monoclinic zirconium(IV) oxide in P21/c, no. 14, Mg-for-Zr substitution (Mg_Zr), charge -2, atom: Zr with 7 O at 1.98 to 2.33 Å, 3.8 Å from the defect
functional: DFT (r2SCAN)
ground-state q_Bader(Zr): 2.63 e
shift in the QTAIM atomic charge of Zr from its value in the defect-free crystal: -0.03 e